First-principles data

Ni4Zn2AlGe (Pmmm, #47), (111) surface, NM calculation by r²SCAN → E_surf 1.53 J m-2
Zr6Ni7Sn6 (C222, #21), (041) surface by r²SCAN → E_surf 1.94 J m-2
Pt6AlSi2 (P-62m, #189), (20-21) surface by r²SCAN → E_surf 1.46 J m-2
Li2ZnSe2 (P42/nmc, #137), (102) surface by r²SCAN+rVV10 → E_surf 0.33 J m-2
Zn8Ga4TaSb3N16 (P1, #1), (210) surface by r²SCAN (remark: may be polar) → E_surf 1.39 J m-2
CoAlSi (Pnma, #62), (011) surface, NM calculation by r²SCAN → E_surf 1.63 J m-2
Zr4Tl2C3 (P-3m1, #164), (0001) surface by r²SCAN → E_surf 0.50 J m-2
Sm2SiO4(SeO4) (P-1, #2), (1-20) surface by r²SCAN+rVV10 → E_surf 0.81 J m-2
KAgCuSbS4 (I-4, #82), (101) surface by r²SCAN+rVV10 → E_surf 0.34 J m-2
Si2ON2 (Imm2, #44), (010) surface by r²SCAN → E_surf 2.33 J m-2
Zr3Ta2Ga3C (P4/mmm, #123), (001) surface by r²SCAN → E_surf 1.53 J m-2
Fe6CoGe (P4/mmm, #123), (112) surface by r²SCAN → E_surf 2.16 J m-2
famatinite-type Cu3AsSe4, (112) surface by r²SCAN → E_surf 0.33 J m-2
TaWC2 (P63/mmc, #194), (10-12) surface by r²SCAN → E_surf 2.98 J m-2
Mg4ON2 (Fd-3m, #227), (111) surface by r²SCAN+rVV10 → E_surf 1.98 J m-2
SO2F2 (Fmm2, #42), (110) surface by r²SCAN+rVV10 → E_surf 0.12 J m-2
S-phase MgCuAl2, (010) surface by r²SCAN → E_surf 1.15 J m-2
HfTiTaC2N (P63mc, #186), (20-21) surface by r²SCAN → E_surf 2.63 J m-2
Li2TeS3 (P21/c, #14), (001) surface by r²SCAN → E_surf 0.23 J m-2
Ca7Ta16TeO48 (Cm, #8), (010) surface by r²SCAN → E_surf 1.04 J m-2
MgNi26Pd2In8Ga3N8 (Pm, #6), (100) surface, NM calculation by r²SCAN → E_surf 1.26 J m-2
HfC3 (P-3, #147), (0001) surface by r²SCAN → E_surf 0.06 J m-2
Hf5CuSn3 (P63/mcm), (11-22) surface by r²SCAN → E_surf 1.64 J m-2
SrSnTe2 (Pm, #6), (112) surface by r²SCAN → E_surf 0.34 J m-2